orthorhombic Ba3CuAu2 [Pnma]
functional: r2SCAN+rVV10
atomic volume: 32.5 Å3/atom

monoclinic Li4Cr2Ti3V3O16 [Cm]
functional: r2SCAN+U
atomic volume: 10.0 Å3/atom

CuCd2GaS4 [I-4]
functional: r²SCAN
atomic volume: 21.7 Å3/atom

RhAuBe2 [Fm-3m]
functional: r²SCAN
atomic volume: 11.4 Å3/atom